DFT results

formula, space group, system, functional, calculated E_gap [eV]
trigonal NaInSnF₆ (sodium indium tin fluoride), P312, -, HSE06 hybrid DFT, 4.43
orthorhombic KAlO₂ (potassium aluminum oxide), Pna2₁, -, HSE06 hybrid DFT, 5.59
rhombohedral Ba₂AuAs (barium gold arsenide), R3m, -, SCAN0, 1.80
monoclinic Cd₃PBrI₂, Pm, -, DSH, 2.88
LaAu2ZnGa, F222, -, HSE06 hybrid DFT, 0.00
Mg2Cd5Se2Te5, R3m, -, DFT (PBEsol), 0.44
trigonal HfPt₂O₆ (hafnium platinum oxide), P-31m, -, HSE06 hybrid DFT, 3.23
OsO2, P42/mnm, +1.8% shear strain between [110] and [001], HSE06 hybrid DFT, 0.00